First-principles data

an isolated pair of neutral Sc atoms, lowest electronic state found, head-on collision, by centre-of-mass energy by scalar-relativistic ωB97M-V (remark: not checked against measurements) -> distance of closest approach (at 1 eV) 1.920 Å, distance of closest approach (at 3 eV) 1.718 Å, distance of closest approach (at 10 eV) 1.487 Å, distance of closest approach (at 30 eV) 1.236 Å, distance of closest approach (at 100 eV) 0.943 Å, distance of closest approach (at 300 eV) 0.711 Å
wurtzite AlN with 33.3% Sc on the cation sublattice, (0001) film, +2% biaxial strain, Al32Sc16N48 SQS cell, homogeneous polarization switching via the h-BN-like structure by DFT (r2SCAN) (remark: the same calculation in r2SCAN+rVV10 missed its lab check; real films switch at far lower fields) -> intrinsic coercive field from the path's steepest slope (forward) 14.6 MV/cm, intrinsic coercive field from the path's steepest slope (backward) 14.5 MV/cm
H_O (one H on an O site) in amorphous In-Sn-Zn oxide with In:Sn:Zn = 3:1:2, EF = E_CBM, μ referenced to ½O2 and ½H2 by DD-PBE0 (remark: a learned potential made the glass; not checked against measurements; some of its traps are shallow in r2SCAN, and may ionise in a larger cell) -> standard deviation over sites of the formation energy (charge -1) 0.84 eV
surface-chlorinated α-Al2O3(0001) with terminal Cl and bridging OH coverages of 5.1 and 5.1 nm⁻², respectively, etch step *AlCl + *O + HF(g) + HF(g) → *AlCl-F + *O-H + HF(g) (HF splitting its H-F bond over AlCl and O, with a second HF as the proton's relay), lateral cell size: 1.37 nm² by rev-vdW-DF2//r²SCAN+rVV10 (remark: not checked against measurements; a higher saddle may lie on the way; the saddle covers only a later part of the step) -> activation barrier (from the start of the path) 0.14 eV, transition-state energy (relative to the separated reactants) -0.73 eV, overall barrier (largest rise from any state to a later one, desorption included) 0.47 eV
amorphous gallium-zinc oxide (5:1 Ga:Zn), Ga atom (neighbours O at 1.82, 1.85, 1.87 and 1.87 Å; nearest metal Ga at 2.79 Å; 4.12 Å from the defect) at an O vacancy (charge +1; the missing O was bonded to 3 Ga; nearest metals Ga at 1.6 Å, Ga at 2.3 Å, Ga at 2.5 Å, Ga at 2.9 Å and Ga at 3.3 Å) by LAK on r²SCAN geometries (remark: not checked against measurements; a learned potential made the glass; it may ionize in a larger cell; the isotropic part lacks core polarization; this form is never the stable one in HSE06) -> isotropic ⁶⁹Ga hyperfine coupling 144 MHz, principal ⁶⁹Ga hyperfine value (smallest in size) 140 MHz, principal ⁶⁹Ga hyperfine value (middle in size) 140 MHz, principal ⁶⁹Ga hyperfine value (largest in size) 151 MHz
aqueous conversion of [Sc(C2H5NO2)(OH)(H2O)4]²⁺ (pentagonal bipyramidal, singlet, ligand bound by 2 carboxyl O, protonated at amine N) to [Sc(C2H5NO2)(OH)(H2O)5]²⁺ (capped octahedral, singlet, ligand bound by 1 carboxyl O, protonated at amine N), balanced by liquid water; ligand, in any protonation state: glycinate by r²SCAN-D4/SMD//B3LYP-D4 with no outer waters (remark: not checked against measurements) -> standard Gibbs energy change at 25 °C 7.6 kJ/mol
Si substituting for Ni at the coincidence interface of Pnma NiSi(010) with Ta-terminated WC-type TaN(0001), one antisite atom per 1.42 nm², matched at 5:19 surface cells, rotated by 7.4°, TaN strained by 3.5% and -3% by DFT (r2SCAN) (remark: not checked against measurements; an idealized interface, with no sites tried inside the TaN; a lower, rearranged form on a fracture surface isn't counted; the host has moments that may be an artifact; the conductor would break within itself first) -> free-surface segregation energy from a substitutional site in bulk NiSi (negative if bound) (antisite atom on the TaN fracture surface) -2.43 eV
amorphous WO3 with 4.1 OH per nm² (a model of tungsten's native oxide) versus amorphous Si3N4 with 4.3 NH2 and 4.3 NH per nm², initial uptake of bis(acetylacetonato)dioxomolybdenum with no inhibitor, precursor supplied at 10 Pa by transition-state theory on rev-vdW-DF2//r²SCAN+rVV10 (no better than guessing on published processes) (remark: this method missed its lab check on sticking probabilities; first steps on ideal surfaces, not a film's selectivity; one patch of a glass that a learned potential made; the limits are for a further step that takes 1 s or no time; the slab has a lower form; this approach missed its lab check on selectivity; uptake on Si3N4 may be too low; uptake on oxidised W is rough) -> lower limit of log10 of the uptake rate on oxidised W over that on Si3N4 (150 °C) -11.6, lower limit of log10 of the uptake rate on oxidised W over that on Si3N4 (250 °C) -9.7, lower limit of log10 of the uptake rate on oxidised W over that on Si3N4 (350 °C) -8.4, upper limit of log10 of the uptake rate on oxidised W over that on Si3N4 (150 °C) -0.9, upper limit of log10 of the uptake rate on oxidised W over that on Si3N4 (250 °C) -1.0, upper limit of log10 of the uptake rate on oxidised W over that on Si3N4 (350 °C) -1.1
a-In–Ga–Zn–O with cation ratio In:Ga:Zn = 5:1:3, In atom (with a share of the trapped electrons; neighbours O at 2.11, 2.16, 2.20 and 2.42 Å; nearest metal In at 2.92 Å; 1.77 Å from the defect) at an O vacancy (charge 0; the missing O was bonded to 3 In and 1 Zn; nearest metals In at 1.7 Å, In at 1.8 Å, In at 2.7 Å, Zn at 2.7 Å and In at 3.6 Å) by HSE06 on r²SCAN geometries (remark: such values missed their lab check, which had only other elements; a learned potential made the glass; the sign means little, as η is near 1) -> quadrupole coupling C_Q of ¹¹⁵In 199 MHz, field-gradient asymmetry η 0.93
anatase TiO2 (I41/amd), N on O's site next to interstitial H, charge +1, spin 1/2, about Cs symmetry, nucleus: O with 3 Ti at 1.83 to 2.01 Å, 4.28 Å from the atom with the most spin by hybrid DFT (HSE06) (remark: this charge is never the stable one) -> isotropic ¹⁷O hyperfine coupling a -2.73 MHz, axial ¹⁷O hyperfine coupling b (A∥ = a + 2b) -3.01 MHz, quadrupole coupling eQVzz/h of ¹⁷O 1.56 MHz, field-gradient asymmetry η 0.64, net spin on the atom (in its Voronoi cell) 0.017 electrons, net p spin on the atom (in its PAW sphere) 0.015 electrons
m-Hf0.75Zr0.25O2 (space group P21/c) with uncompensated oxygen vacancies at 1.56% of oxygen sites, 0 GPa, Hf24Zr8O63 quasirandom supercell, single configuration by HSE06 on r²SCAN+rVV10 geometries (remark: not checked against measurements) -> calculated band gap (counting any defect levels) 2.45 eV
the aqueous cleavage of the Ge-Si bond of GeH(SiH3)(OH)-SiH3 (a cluster model of SiGe) by F⁻, 3 further explicit waters, etchant at 1 mol/L, direct path with no adduct by r²SCAN-D4/SMD//B3LYP-D4 (remark: this method missed its lab check) -> Gibbs energy of the reactant complex relative to the separated reactants (25 °C) 19.7 kJ/mol, Gibbs energy of the intermediate relative to the separated reactants (with the bond broken and a new group on the center, 25 °C) 127.9 kJ/mol, Gibbs energy of the second transition state relative to the separated reactants (H transfer, 25 °C) 123.0 kJ/mol, Gibbs energy of the product complex relative to the separated reactants (25 °C) 29.0 kJ/mol